Simulation summary

DFT-r2SCAN predicts that orthorhombic GeSc2Se2S2 (space group No. 44) (remark: doubtful: it includes the strain energy of another functional's geometry) has a mixing energy relative to GeSc2Se4 and GeSc2S4 in the I-4m2 structure of 10.56 meV atom⁻¹.